DFT results

[r2SCAN] NaSrCuF6 (space group P312), neutral Ar interstitial, 27-atom cell: maximum atomic displacement in the host lattice = 1.119 Å
[r2SCAN+rVV10] rhombohedral cesium chromium selenide CsCrSe2 (space group R3m, #160): magnetization M = 0.75 Bohr magnetons per atom
[PBEsol+DMFT] CoNi2AgAl4 (space group P4/mmm): largest long-lived d-shell local moment in the paramagnetic state = 0.331 μ_B, max. instantaneous d moment = 1.313 μ_B
[r2SCAN] orthorhombic intermetallic Ni8In3AuZn4 (space group Immm, #71): density = 9.945 g cm⁻³, average nearest-neighbor distance = 2.597 Å, lattice parameter a = 5.584 Å, lattice parameter b = 6.828 Å, lattice parameter c = 11.15 Å, average distance from Au to its 12 nearest neighbors = 2.664 Å
[BEEF-vdW] orthorhombic intermetallic InSn5 (space group Cmmm, #65) (remark: doubtful): DOS near EF (about ±0.2 eV) = 0.534 states/eV per atom
[PBEsol] orthorhombic hafnium tungsten silicide HfWSi (space group Pnma, #62), neutral vacant W site (Va_W), 24-atom cell: DOS near EF (about ±0.4 eV) = 0.378 states/eV per atom
[r2SCAN] trigonal intermetallic Y3Cu2In3 (space group P31m, #157): DOS near EF (about ±0.4 eV) = 0.596 states/eV per atom
[PBEsol] tetragonal intermetallic TiPd2Sn(100) (space group I4/mmm, #139), 4.3 Å film: surface energy σ = 1.51 J m⁻²
[HSE06] trigonal Ga2PSb (space group P3m1, #156), S replacing Sb (S_Sb) (site 2 of 2), 1 in 8: calculated HOMO-LUMO energy gap ΔEHL = 0.000 eV
[SevenNet-0 (machine-learned potential)] monoclinic Mg2Cu4SiGeS6Se2 (space group Cm, #8): ΔEf = -0.62 eV per atom
[mBEEF] monoclinic CsSbF4 (space group C2, #5): calculated lowest direct bandgap = 4.857 eV
[r2SCAN] zirconium telluride ZrTe, slab model of the (110) surface, about 10 Å thick: DOS near EF (about ±0.2 eV) = 0.682 states/eV per atom